DFT results

An In vacancy defect next to Mo replacing In (v_{In}–Mo_{In}) in bixbyite In2O3 (6-fold O-coordinated In site (mean distance 2.19 Å) and 6-fold O-coordinated In site (mean distance 2.19 Å), total magnetic moment 0 μB for q = +2 and 1 μB for q = +1, metastable configuration for q = +1) was studied in r2SCAN + one-dimensional multiphonon theory with HSE06 coupling (remark: one charge is never the lowest (negative U); from an extrapolated curve; other routes probably dominate; such values missed their lab check badly, and real capture can be far faster), where its direct multiphonon-emission cross section for conduction-band electron capture at 300 K, q = +2 equals 2.1e-19 cm².
Pd on Mg's site in MgO in Fm-3m (net spin 0 μB at charge +2 and 1 μB at charge +1) was studied in r2SCAN + one-dimensional multiphonon theory with HSE06 coupling (remark: the carrier changes its orbital on the way; other routes probably dominate; such values missed their lab check badly, and real capture can be far faster), where its direct nonradiative multiphonon hole capture cross section at T = 300 K, initial charge state +1 equals 9.2e-23 cm².